Computed values

| Formula | System | Method | Remark | Minimum bond distance r_min(Rh–Rh) [Å] | d_max(Rh–Rh) [Å] | Shortest Rh–C bond length to the adsorbate [Å] | Maximum Rh–C bond distance to the adsorbate [Å] |
|---|---|---|---|---|---|---|---|
| clean Rh(111) | surface Rh atom (bonded to 9 Rh, and to 2 C of the adsorbate; 0.2 Å above the adsorbate-free surface's top heavy atom; one of 2 alike) beside reacted MgCp2 (split into C5H5Mg (on Rh) and C5H5 (on Rh)), adsorbed at a surface density of 1.01 × 10¹⁴ per cm² | r²SCAN+rVV10 | other products may be lower | 2.68 | 2.78 | 2.16 | 2.22 |